DFT results

| Compound | Case | Functional | Average C–Si bond length (3 bonds of the defect C, 64-site supercell, single k-point) [Å] |
|---|---|---|---|
| diamond cubic Si | substitutional Bi adjacent to substitutional C, charge 0, C3v symmetry | RPBE at r²SCAN's lattice | 1.952 |